DFT results

[rev-vdW-DF2//r²SCAN+rVV10] bare Mo(110), reaction MoO2Cl2 → MoOCl2* + O* at a full inhibitor layer of acetic acid (bound by AcOH → C2H3O* + O* + ½ H2; 3.9 per nm²), 1.54 nm² cell (remark: not checked against measurements): reaction energy (from the separated reactants to the adsorbed products) = -2.15 eV
[r²SCAN+rVV10] bare Ru(0001) surface, reaction Ru(C6H6)(chd) → Ru(chd)* + C6H6* (Ru(C6H6)(chd) = (benzene)(1,3-cyclohexadiene)ruthenium) at a full inhibitor layer of (dimethylamino)trimethylsilane (bound by SiMe3(NMe2) → SiC5H14N* + ½ H2; 1.9 per nm²), 1.57 nm² surface unit cell (remark: not checked against measurements; the inhibitors move aside, over an unknown barrier): reaction energy (from the separated reactants to the adsorbed products) = -1.07 eV
[ωB97M-V//r²SCAN+rVV10 with a CCSD(T) cluster correction] silanol-terminated SiO2(101) in the α-cristobalite structure, αOH = 4.9 OH/nm² (single silanols only), reaction O-AlMe(OiPr)* → O-AlHMe* + Me2C=O (β-hydride elimination; following O-H* + AlMe2(OiPr) → O-AlMe(OiPr)* + CH4; the grafted Al is bonded to one O and one OH of the surface), surface cell area 1.63 nm² (remark: not checked against measurements): reaction energy (to the separated products) = 2.76 eV, reaction energy (to the adsorbed products, before desorption) = 1.94 eV, desorption energy of the gaseous product = 0.82 eV
[optB88-vdW//rev-vdW-DF2] bond scission of adsorbed CHCHO that gives C2H2* and O* on rhodium (211) (remark: not checked against measurements): reaction energy (each species adsorbed separately) = -0.42 eV